Compound & Space group & System & Method & Site-projected net spin of p character (PAW sphere) [electrons] \\
\hline
monoclinic HfO2 & P21/c & S on O's site next to S on O's site, charge -1, spin 1/2, on the O site with 3 Hf at a mean 2.08 Å and the O site with 3 Hf at a mean 2.08 Å, about C1 symmetry, nucleus: O with 3 Hf at 2.00 to 2.13 Å, 3.28 Å from the atom with the most spin & HSE06 hybrid DFT & 0.018 \\